bare Mo(110) vs. amorphous Si3N4, NH2 and NH densities 4.3 and 4.3 nm⁻², initial uptake of bis(tert-butylimido)bis(dimethylamido)molybdenum after the inhibitor ethanol (100 Pa; a layer with a one-molecule gap in each cell wherever it stays), precursor pressure of 10 Pa by transition-state theory on r2SCAN+rVV10 (no better than guessing on published processes) (remark: this method missed its lab check on sticking probabilities; first steps on ideal surfaces, not a film's selectivity; one patch of a glass that a learned potential made; the limits are for a further step that takes 1 s or no time; the slab has a lower form; this approach missed its lab check on selectivity; uptake on Mo(110) is rough; uptake on Si3N4 is rough) => lower bound on the base-10 logarithm of the uptake rate on Mo(110) relative to Si3N4 at 350 °C -17.7, upper limit of log10 of the uptake rate on Mo(110) over that on Si3N4 at 350 °C -16.7